| formula | case | functional | remark | lowest segregation energy E<sub>seg</sub>,min with respect to the most stable solute site in bulk Ru (negative if bound) [eV] |
|---|---|---|---|---|
| Sn solute at the (11-21)[1-100] STGB in hcp Ru | boundary loaded with 1.19 solute atoms per nm² | RPBE | the same calculation in r2SCAN missed its lab check | -0.50 |